DFT results

With WC, we obtain for Co2FeAl (Fm-3m, no. 225) a net magnetic moment μ of 1.24 μB/atom. When it is measured, the saturation moment per atom is 1.24 μB (Heusler).

Calculations on SrHgAs (P-6m2, no. 187) with RPA@r2SCAN yield a ΔE_f of -0.60 eV per atom.

With GW (G0W0 from PBEsol), we obtain for SrAl2HfO6 (R32, no. 155) a calculated E_gap of 5.49 eV.

Calculations on KTlI2 (R-3m, no. 166) (under 2 GPa) with HSE yield a calculated E_gap of 3.68 eV.

Calculations on SnO2 (stannic oxide) (Pbca, no. 61) with r²SCAN yield a unit-cell edge length a of 5.494 Å, a lattice parameter b of 9.646 Å, a length of lattice vector c of 5.747 Å, a mass per unit volume of 6.574 g/cc, an average nearest-neighbor distance of 2.048 Å and a shortest interatomic distance involving Sn of 2.040 Å. When SnO2 (cassiterite, P42/mnm) is measured, the density is 6.992 g/cm³ (X-ray density).

With r²SCAN, we obtain for ZrIr2Si (Cmcm) (-0.75% biaxial strain in the (010) plane) a density of electronic states g(E) within roughly 0.2 eV on either side of the Fermi level of 0.552 states/eV per atom, an energy relative to the unstrained structure of 2.595 meV/atom and an average in-plane normal stress (+ tensile, − compressive) of -3.583 GPa.

Calculations on TaMo2S3Se3 (Cm, no. 8) (ε_biax = +1.5% in the (001) plane, all other strains zero) with LDA yield a density of electronic states g(E) within roughly 0.2 eV on either side of the Fermi level of 0.346 states/eV per atom.

Calculations on C6H4BrNO2 (P1) (at 2 GPa) with LDA yield a calculated E_gap of 2.80 eV.

Calculations on ordered ScHf3As0.5P1.5 (Amm2, no. 38) with r²SCAN yield a calculated E_gap of 0.00 eV.

With GGA-PBEsol, we obtain for TaRuCo2 (I4/mmm, no. 139) (biaxially strained by -0.8% in the (001) plane) a volume of 12.5 Å3/atom.

Calculations on Pb2MgS3 (Amm2) with r²SCAN yield a directionally averaged hole effective mass (harmonic mean) of 0.269 m_0.

With LDA, we obtain for Sc8AsPBi6 (Immm) (+1% biaxial strain in the (100) plane) a density of electronic states g(E) within roughly 0.4 eV on either side of the Fermi level of 0.293 states/eV per atom.